Calculated properties

## monoclinic NNi2Sn2Sr2 in C2/m
DFT (PBEsol) results
mean atomic volume: 20.8 Å³/atom

## hexagonal BiCsSn in P63mc
DFT (r2SCAN) results
mean atomic volume: 44.1 Å³/atom

## MnAlSi in P4/nmm
MACE-MPA-0 (machine-learned potential) results
mean atomic volume: 14.0 Å³/atom

## Zr2NiCu in P21/m
DFT (r2SCAN) results
mean atomic volume: 17.0 Å³/atom

## monoclinic Ca3N8SrZr4 in C2/m
hybrid DFT (HSE06) results
mean atomic volume: 13.4 Å³/atom

## monoclinic CaPZn in C2/m
DFT (r2SCAN) results
mean atomic volume: 21.1 Å³/atom

## quaternary Heusler CoMnRhSn
DFT (PBEsol) results
mean atomic volume: 14.0 Å³/atom

## orthorhombic Ba2CaS3 in Immm
DFT (r2SCAN) results
mean atomic volume: 29.8 Å³/atom

## triclinic H12Li3NaO24Si8 in P1
DFT (r2SCAN) results
mean atomic volume: 10.2 Å³/atom

## monoclinic Al2As6BGa3 in Cm
DFT (r2SCAN) results
mean atomic volume: 21.2 Å³/atom

## monoclinic CuKMgSe2 in P2/c
DFT (r2SCAN) results
mean atomic volume: 26.3 Å³/atom

## orthorhombic Ag12AuIn3 in Fmm2
DFT (PBEsol) results
mean atomic volume: 17.4 Å³/atom